Simulation summary

Task: estimate the PBEsol result for BeCdSn2As4 (space group I-4).
Answer: bulk modulus 60 GPa

Task: estimate the PBEsol result for AgCuZn2 (space group P63/mmc).
Answer: bulk modulus 108 GPa

Task: estimate the HSE06 result for SrMgScPt2 (space group I-4m2).
Answer: bulk modulus 79 GPa

Task: estimate the MACE-MPA-0 (machine-learned potential) result for Cu2HgSnS2TeSe (space group Cm).
Answer: bulk modulus 49 GPa

Task: estimate the EAM (force field) result for Ti3TaMoAl (space group I4/mmm) (remark: doubtful: it relaxed to a cell whose proportions differ from the given one's by over 8%).
Answer: bulk modulus 124 GPa

Q: What does PET-MAD-S 1.6 (machine-learned potential) give for AgInZrSe3 (space group P21/m)?
A: The bulk modulus is 32 GPa.

Q: What does PBEsol give for Ga3AlN3Sb (space group R3m)?
A: The bulk modulus is 121 GPa.

Task: estimate the PBEsol result for La2AgMg (space group Amm2).
Answer: bulk modulus 37 GPa